{"compound": "AuCuO (gold copper oxide)", "space_group": "P21/m", "method": "r2SCAN meta-GGA", "Au-site bond distance averaged over the first neighbor shell [angstrom]": 2.746}